DFT results

α-quartz silica, interstitial Li complexed with a Mg-on-Si substitution (Li_i–Mg_Si), charge +1, spin 1, about C2 symmetry, nucleus: O with 1 Si at 1.68 Å and 1 Mg at 1.96 Å, with the most spin, mean of 2 alike by HSE06 (remark: the ground state is unsure) → ¹⁷O hyperfine coupling (Axx + Ayy + Azz)/3 -21.7 MHz, anisotropic part b of the ¹⁷O hyperfine interaction (A∥ = a_iso + 2b) -64.8 MHz, CQ(¹⁷O) -14.8 MHz, EFG asymmetry (Vxx − Vyy)/Vzz 0.44, spin density integrated over the atom's Voronoi cell 0.868 electrons, s contribution to the site's PAW-sphere spin magnetisation 0.012 electrons
amorphous gallium-zinc oxide (1:1 Ga:Zn), O atom (bonded to 3 Ga and 1 Zn; to 2 Ga and 1 Zn without the defect; 2.33 Å from the defect) at an O vacancy holding two H (charge +2; as one H on metal and a hydroxyl; the missing O was bonded to 2 Ga and 1 Zn; nearest metals Ga at 1.7 Å, Ga at 1.9 Å, Zn at 2.3 Å, Zn at 2.7 Å and Ga at 3.4 Å) by HSE06 on r2SCAN geometries (remark: such values missed their lab check; a learned potential made the glass) → C_Q (e²qQ/h) of ¹⁷O -3.95 MHz
rs-AlN with 16.7 cation% Ga and 16.7 cation% Y, 0 GPa, Al32Ga8Y8N48 quasirandom supercell, single configuration by PBEsol (remark: the same calculation in r2SCAN+rVV10 missed its lab check) → ΔE relative to wurtzite 305.6 meV per formula unit
amorphous indium-zinc oxide (1:3 In:Zn), O atom (bonded to 2 In and 2 Zn; 3.63 Å from the defect) at an O vacancy holding one H (charge +1; as H on metal; the missing O was bonded to 3 In and 1 Zn; nearest metals In at 2.0 Å, In at 2.3 Å, Zn at 2.6 Å, In at 2.7 Å and In at 3.6 Å) by r²SCAN (remark: such values missed their lab check; a learned potential made the glass; the sign means little, as η is near 1) → C_Q (e²qQ/h) of ¹⁷O 2.54 MHz, electric-field-gradient (EFG) asymmetry η 0.93
W-substituted Zn2SnO4 (P4122) (6.25% Sn-site substitution, [W] = 7.7×10²⁰ cm⁻³), non-SOC calculation, ordered array of neutral impurities, host at its undoped r2SCAN lattice constants by r²SCAN (remark: not checked against measurements; dopant states pin the Fermi level, so the carrier count is an estimate) → Fermi level position above the conduction band edge of the undoped host in the rigid-band approximation (RBA) at the same electron count 0.914 eV, rigid-band density of states at the Fermi level of the undoped host at the same electron concentration 1.4e+21 per eV per cm³
bare Ta(110) substrate, ordered monolayer of the carboxylic acid C13H26O2 (R-COOH → RCOO* + ½ H2, R = dodecyl), 1-molecule cell, 4.35 molecules/nm² by rev-vdW-DF2 (remark: a carboxylate has bent over, and binds through its carbon too) → mean number of surface anchoring bonds 9 per molecule
bare Ni(111) substrate, ordered monolayer of the sulfonic acid C6H6O3S (R-SO3H → RSO3* + ½ H2, R = phenyl), 1-molecule cell, 3.21 molecules/nm² by rev-vdW-DF2 (remark: not checked against measurements; uncertain by about 0.2 μB) → spin moment of the ferromagnetic slab after coating minus that before 0.2 μB per molecule
3/4-ML F-covered AlN(0001) (ML = one F per top Al) after uptake of 2.0 HF per nm², simulation cell with a 1.00 nm² cross-section parallel to the surface by rev-vdW-DF2//r2SCAN+rVV10 (remark: a rebuilt layer, which a real surface needn't reach; the polar slab has an unscreened field) → vacuum potential energy step change from the unmodified surface, relative to the deep-slab potential 0.08 eV
initial complex formed between W(OH)2Br3 and H2O in the gas phase before protolytic cleavage to W(OH)3Br2 and HBr, spin doublet by PBE0-D3(BJ)//ωB97X-D3(BJ) (remark: not checked against measurements; strong spin-orbit coupling is left out) → relative enthalpy at 298 K (vs. separated reactants) -67.3 kJ mol⁻¹
luzonite AlGa3As4, C-on-Ga substitution (C_Ga), alloy with an ordered atomic arrangement by HSE06 → nearest-neighbor C-As distance (charge state +1) 2.09 angstrom, off-centre displacement of the C atom at charge +1 0.02 angstrom, nearest-neighbor C-As distance (charge state 0) 2.13 angstrom, off-centre displacement of the C atom at charge 0 0.01 angstrom, nearest-neighbor C-As distance (charge state -1) 1.98 angstrom, off-centre displacement of the C atom at charge -1 1.07 angstrom
formation of Sn(CH2)(CH3)3 and HCl from Sn(CH3)4 and a free Cl atom via gas-phase abstraction by PBE0-D3(BJ)//ωB97X-D3(BJ) (remark: the same calculation in ωB97M-V missed its lab check on activation energies; the saddle lies below the separated products) → enthalpic barrier at 298 K from infinitely separated reactants along the doublet reaction path -36.1 kJ mol⁻¹
diamond (carbon), substitutional Ti impurity (Ti_C), charge +1, spin 1/2, about C1 symmetry, nucleus: C with 4 C at 1.52 to 1.55 Å, 3.86 Å from the atom with the most spin, the lower in isotropic coupling's size of 2 such by DD-PBE0 on HSE06 geometries → ¹³C Fermi contact term a 12.8 MHz, axial component b of the carbon-13 hyperfine tensor (A∥ = a + 2b) 3.90 MHz, spin density integrated over the atom's Voronoi cell 0.027 electrons
SrO-terminated, hydroxylated and reconstructed tetragonal SrTiO3(001) surface with two-Sr-bridging OH and lattice OH, after exchanging 5.0 OH per nm² for Br, reaction OH(surface) + HBr(g) → Br(surface) + H2O(g), simulation cell with a 1.21 nm² cross-section parallel to the surface by rev-vdW-DF2//r2SCAN+rVV10 (remark: not checked against measurements; a rebuilt layer, which a real surface needn't reach) → mean differential reaction energy over the range from zero to this coverage -0.78 eV, average ΔE of reaction over the coverage range from 3.3 per nm² to the present coverage -0.43 eV
HfSe2 monolayer capped by SnSSe (S-Sn-Se from the bottom), with the cap layer shifted 7/12 of the long in-plane cell diagonal from AbC CbA stacking, upper-case anion and lower-case cation sites, lettered from below, strained to a common lattice, AbC AcB located at 1/3 by r2SCAN+rVV10 (remark: not checked against measurements) → total energy relative to the AbC AcB stacking 14.89 meV per unit cell, interlayer spacing d (between the facing atomic planes) 3.188 angstrom, electrostatic potential difference (vacuum above minus vacuum below) 232.9 mV
AlGa7As8 [F-43m, no. 216], interstitial Ag (Ag_i), alloy with an ordered atomic arrangement by r²SCAN → nearest-neighbor Ag-Al distance (charge state +1) 2.59 angstrom
4H polytype of SiC (P6₃mc) with titanium substituted for 6.25% of its silicon atoms (3.0×10²¹ dopants per cm³), ordered array of neutral impurities on quasi-cubic (k) sites, 4 nearest-neighbor C, pure host's r2SCAN lattice, local symmetry 3m, spin-orbit coupling neglected by HSE06 on r2SCAN geometries (remark: not checked against measurements; another form is close in energy, and other methods may prefer it) → average energy of the next-to-lowest Ti d-derived level within the conduction band, referenced to the valence-band maximum 5.61 eV, bottom of the second-lowest titanium d level in the conduction band above the valence band edge 5.41 eV, top of the second-lowest Ti d level in the conduction band above the valence band edge 5.94 eV, occupancy of the second-lowest-energy Ti d-like state in the CB 0.0 %, percentage of the second-lowest Ti d level in the conduction band residing on the Ti atom 33 %